1. oxygen vacancy (V_O) in the vicinity of the HfO$_{2}$/Ge(001) interface, 1.2 Å into the amorphous HfO2 from interface 1, the upper (001) face of Ge against HfO2, total charge +1, reaction: H in the O vacancy → the vacancy + H on a nearby anion: r2SCAN (remark: one path at one site in one model; not checked against measurements) forward barrier 0.32 eV
2. wurtzite gallium mononitride, complex of a N monovacancy and Ge incorporated on the Ga sublattice, net spin 1 μB at charge +1 and 0 μB at charge 0: r2SCAN (remark: such values missed their lab check) relaxation energy (charge +1, from the geometry of charge 0) 0.56 eV, Huang Rhys factor (charge +1, from the geometry of charge 0) 16, effective phonon energy (charge +1, along the +1/0 configuration coordinate) 28 meV, relaxation energy (charge 0, from the geometry of charge +1) 0.56 eV, Huang Rhys factor (charge 0, from the geometry of charge +1) 16, effective phonon energy (charge 0, along the +1/0 configuration coordinate) 29 meV
3. TiN(001)/P4mm-PbZr$_{0.5}$Ti$_{0.5}$O$_{3}$(001)/TiN(001) capacitor under short-circuit boundary conditions, 16 cation planes thick, ending in (Zr,Ti)O2 below and PbO above, ordered alloy, rock-salt TiN strained to fit the film, abrupt single-domain model, polarized away from the top interface, planes counted from the interface that the polarization points away from: r2SCAN+rVV10 (remark: not checked against measurements; the electrode is strained by up to 5.5%) mean cation Bader charge in cation plane 13 1.39 e, mean cation Bader charge in cation plane 14 2.43 e, mean cation Bader charge in cation plane 15 1.38 e, mean cation Bader charge in cation plane 16 2.17 e
4. Cu–ring bond cleavage in adsorbed Cu(cyclo[CCHCHCHCH]) on Cu(111), giving Cu* and cyclo[CCHCHCHCH]*: harmonic transition-state theory on r2SCAN+rVV10//rev-vdW-DF2 (remark: the same calculation in rev-vdW-DF2 missed its lab check on barriers; an adsorbate's ring lies on the surface, and has nearly left its metal) log10 of the forward rate constant in s⁻¹ (200 °C) 5.0, log10 of the forward rate constant in s⁻¹ (300 °C) 6.3, log10 of the forward rate constant in s⁻¹ (400 °C) 7.2
5. reaction Ir(MeCp)* + O* → Ir* + cyclo[C(CH3)CH(O)CHCHCH]* on Ir(100): harmonic transition-state theory on r2SCAN+rVV10//rev-vdW-DF2 (remark: the same calculation in rev-vdW-DF2 missed its lab check on barriers; the saddle is only one stage's, and another may be higher; DFT didn't follow the whole path) log10 of the forward rate constant in s⁻¹ (200 °C, per site at unit coverages) -15.5, log10 of the forward rate constant in s⁻¹ (300 °C, per site at unit coverages) -10.8, log10 of the forward rate constant in s⁻¹ (400 °C, per site at unit coverages) -7.5, log10 of the backward rate constant in s⁻¹ (300 °C, per site at unit coverages) -2.9
6. initially bare amorphous InGaZnO4, then modified (O replaced by 2 Br: 3.4 per nm²), recoil ejection of InBr from the surface, kick along the outward normal to the group InBr as a whole, which has 3 In-O and 2 In-Br bonds to the surface and whose In lies 1.86 Å below the highest atom, 1.16 nm² cell at 0 K, one trajectory after a recoil of 8.879 eV, the departing fragment being the kicked atoms with any ligands that hung on them, less any that have broken away: r2SCAN molecular dynamics (remark: a learned potential made the glass) kinetic energy of the departing fragment along the normal (at 197.04 fs) 1.04 eV, kinetic energy of the departing fragment along the normal (at 248.04 fs) 0.91 eV, kinetic energy of the departing fragment along the normal (at 305.03 fs) 0.61 eV, kinetic energy of the departing fragment along the normal (at 377.03 fs) 0.55 eV, kinetic energy of the departing fragment along the normal (at 440.03 fs) 0.55 eV
7. hydroxylated α-Al$_{2}$O$_{3}$(0001) slab bearing 15.3 bridging OH per square nanometer of surface, band of the O-H stretch of OH bonded to two Al (the higher in wavenumber of 2 such; 3 modes per cell) at the reacting site before the step Ru(dmbd)(CO)3 → Ru(dmbd)(CO)2* + CO (dmbd = 2,3-dimethylbutadiene), 1.4 nm² cell: PBEsol (remark: not checked against measurements; rough, from few k-points) infrared intensity (per cell, summed over both in-plane directions) 14 km/mol
8. baddeleyite (zirconium(IV) oxide), complex of Ti incorporated on the Zr sublattice and F incorporated on the O sublattice, charge 0, spin 1/2, on the O site with 3 Zr at a mean 2.09 Å, about C1 symmetry, nucleus: O with 1 Ti at 2.03 Å and 2 Zr at 2.05 to 2.11 Å, 2.03 Å from the atom with the most spin: HSE06 isotropic ¹⁷O hyperfine coupling a 3.93 MHz, axial ¹⁷O hyperfine coupling b (A∥ = a + 2b) -2.11 MHz, quadrupole coupling eQVzz/h of ¹⁷O -1.23 MHz, field-gradient asymmetry η 0.46, net spin on the atom (in its Voronoi cell) 0.015 electrons, net s spin on the atom (in its PAW sphere) -0.001 electrons
9. the reaction Ru(CH2CHCHCH2)(PhEt)* + O* → Ru(PhEt)* + CH2CHCHCH2O* on Ru(10-11), PhEt: ethylbenzene: RPBE//rev-vdW-DF2 (remark: this method puts whole depositions too far uphill; an adsorbate's ring lies on the surface, and has nearly left its metal) reaction energy (each species adsorbed separately) 0.19 eV
10. near-interface O vacancy complexed with 2 H atoms at HfO$_{2}$/Si(001), 2.7 Å into the amorphous HfO2 from interface 1, the upper (001) face of Si against HfO2: r2SCAN (remark: one site in one model; a nearby site is lower; a lower state of another sort isn't counted; a lower structure may be missing; not checked against measurements) binding energy (positive if bound) relative to 2 separate atoms of interstitial H 6.9 Å into the amorphous HfO2 (Fermi level at the VBM of Si) -0.46 eV, binding energy (positive if bound) relative to 2 separate atoms of interstitial H 6.9 Å into the amorphous HfO2 (Fermi level at mid-gap of Si) 0.30 eV, binding energy (positive if bound) relative to 2 separate atoms of interstitial H 6.9 Å into the amorphous HfO2 (Fermi level at the CBM of Si) 1.32 eV
11. a-SiO$_{2}$ with OH (reconstructed) + 5.5 HF nm⁻², recoil ejection of SiF3 from the surface, kick along the outward normal to the group SiF3 as a whole, which has 2 Si-O bonds to the surface and whose Si lies 1.77 Å below the highest atom, 1.45 nm² cell at 0 K, one trajectory after a recoil of 23.74 eV: r2SCAN molecular dynamics (remark: a learned potential made the glass) kinetic energy of the SiF3 along the normal (at 69.27 fs) 4.72 eV, kinetic energy of the SiF3 along the normal (at 84.94 fs) 4.28 eV, kinetic energy of the SiF3 along the normal (at 101.28 fs) 4.32 eV, kinetic energy of the SiF3 along the normal (at 117.78 fs) 4.47 eV
12. amorphous Si$_{3}$N$_{4}$ surface terminated with 4.3 NH$_{2}$ and 4.3 NH groups per nm², gain peak (mostly the symmetric N-H stretch of weakly hydrogen-bonded NH2 bonded to Si) in the infrared difference spectrum (after less before, reacting groups only, field normal to the surface, 20 cm-1 line width) of the step N-H* + HfCl4 → N-HfCl3* + HCl, 1.2 nm² cell: r2SCAN+rVV10 (remark: such values missed their lab check in r2SCAN+rVV10; one small patch, and a learned potential made the glass; the product may have lower forms) harmonic wavenumber 3446 cm-1
13. reaction cyclo[CH(Si)CHCHCHCH]* → (Cp)* + Si* on Ni/Si-terminated NiSi(010) (axes b < a < c): harmonic transition-state theory on RPBE//rev-vdW-DF2 log10 of the forward rate constant in s⁻¹ (200 °C) 9.8, log10 of the forward rate constant in s⁻¹ (300 °C) 10.5, log10 of the forward rate constant in s⁻¹ (400 °C) 11.0, log10 of the backward rate constant in s⁻¹ (300 °C, per site at unit coverages) 6.7
14. monoclinic hafnium(IV) oxide, complex of Y incorporated on the Hf sublattice and Ta incorporated on the Hf sublattice, charge +1, spin 1/2, about C1 symmetry, nucleus: O with 1 Ta at 1.90 Å, 1 Hf at 2.18 Å and 1 Y at 2.21 Å, 2.88 Å from the atom with the most spin: r2SCAN on HSE06 geometries quadrupole coupling eQVzz/h of ¹⁷O -0.66 MHz, net spin on the atom (in its Voronoi cell) 0.026 electrons
15. ordered Mg$_{0.75}$Cd$_{0.25}$Te in No. 215, B incorporated on the Cd sublattice, an ordered alloy: r2SCAN+rVV10 (remark: this charge state isn't settled) Bader charge of the B atom (defect charge +1) 0.16 e, Bader charge of the B atom (defect charge -1) -0.40 e
16. ordered Hf$_{0.5}$Zr$_{0.5}$O$_{2}$ in No. 7, complex of Al incorporated on the Zr sublattice and Al incorporated on the Hf sublattice, polar orthorhombic phase, Hf and Zr in alternate (001) planes, charge -1, spin 1/2, about C1 symmetry, nucleus: Al with 6 O at 1.85 to 1.99 Å, part of the defect, 1.99 Å from the atom with the most spin: HSE06 (remark: this charge is never the stable one; the isotropic part lacks core polarization) principal ²⁷Al hyperfine value (smallest in size) -20.6 MHz, principal ²⁷Al hyperfine value (middle in size) -23.1 MHz, principal ²⁷Al hyperfine value (largest in size) -23.4 MHz
17. tetragonal (P42/nmc) phase of ZrO$_{2}$ doped with Y on 12.5% of cation sites, with 3.12% of the O sites vacant for charge compensation, clamped to the polar phase's (001) plane at 0% biaxial strain, in its own lowest orientation, one quasi-random Zr28Y4O62 cell: LDA (remark: not checked against measurements) mean optical permittivity 5.37
18. V_O defect in the interface region of HfO$_{2}$ on GaAs(110), 0.0 Å into the GaAs from interface 1, the upper (110) face of GaAs against HfO2, at a site bonded to 1 Ga + 1 Hf: HISS (remark: one site in one model; shallow levels aren't counted) stable charge with the Fermi level at the VBM of GaAs 2 e, stable charge with the Fermi level at the CBM of GaAs -2 e
19. W(110)-(2×1) with 0.5 ML of O in threefold hollow sites, surface W atom (bonded to 10 W, and to F of the adsorbate; 1.2 Å below the adsorbate-free surface's top heavy atom) beside reacted MoF6 (split into F5Mo (on O and W) and F (on W)), coverage 0.88 per nm²: r2SCAN ΔSCF on r2SCAN+rVV10 geometries (remark: its lab check passed, but had no case like this; other products may be lower) core-level W 4f7/2 binding energy (from the Fermi level, calibrated to one measured line) 31.30 eV, core-level W 4f7/2 binding-energy shift (relative to the substrate's own line) -0.09 eV, initial-state part of the W 4f7/2 shift (relative to the substrate's own line) 0.11 eV, final-state (screening) part of the W 4f7/2 shift (relative to the substrate's own line) -0.20 eV
20. rutile GeO$_{2}$ (P42/mnm) doped with Ta on 6.25% of the Ge sites (2.2×10²¹ cm⁻³), periodic array of neutral dopants, at the undoped r2SCAN lattice, no spin-orbit coupling: r2SCAN (remark: not checked against measurements; dopant states pin the Fermi level, so the carrier count is an estimate) shift of the valence band edge on doping (aligned at the host's cores) -0.049 eV, spectral weight kept by the valence band edge 99 %, share of the valence band edge on Ta 0.1 %, spin splitting of the valence band edge (minority minus majority) 0.000 eV, shift of the conduction band edge on doping (aligned at the host's cores) 0.258 eV, spectral weight kept by the conduction band edge 87 %
21. neodymium-doped HfO$_{2}$ in the polar Pca2_1 phase, Nd on 6.25% of cation sites with compensating V_O on 1.56% of O sites, (111) film at -2% biaxial strain, one quasi-random Hf30Nd2O63 cell, uniform polarization reversal with oxygen crossing the cation planes, through Pbcm: LDA (remark: not checked against measurements) switching barrier 140.0 meV per formula unit, energy of the reversed state relative to the start, with the dopants left in place 9.3 meV per formula unit, spontaneous polarization (half the charge switched along c) 65.6 μC/cm²
22. amorphous In-Ga-Zn-O (In:Ga:Zn = 1:4:1), Ga atom (bonded to 5 O; 2.84 Å from the defect) at an O vacancy holding one H (charge +1; as H on metal; the missing O was bonded to 1 In, 1 Ga and 1 Zn; nearest metals Ga at 2.1 Å, Zn at 2.1 Å, In at 2.7 Å, Ga at 2.7 Å and Zn at 3.1 Å): r2SCAN (remark: such values missed their lab check; a learned potential made the glass; the sign means little, as η is near 1) quadrupole coupling C_Q of ⁷¹Ga -9.8 MHz, field-gradient asymmetry η 0.90
23. decomposition of surface-bound Ni(CO)$_{3}$ to surface-bound Ni(CO)$_{2}$ and CO on aluminum-terminated NiAl(100): r2SCAN+rVV10//rev-vdW-DF2 (remark: the same calculation in rev-vdW-DF2 missed its lab check; the top lies below the separated reactants or products) activation barrier from the adsorbed reactant -0.01 eV
24. N vacancy with 2 F atoms added near the interface between SiO$_{2}$ and GaN(1$\bar{1}$00), 0.5 Å into the GaN from interface 1: HISS (remark: one site in one model; its depth differs with its charge; not checked against measurements) binding energy (positive if bound) relative to 2 free F atoms (charge -1 before and after) 10.31 eV, binding energy (positive if bound) relative to 2 free F atoms (Fermi level at the CBM of GaN) 10.31 eV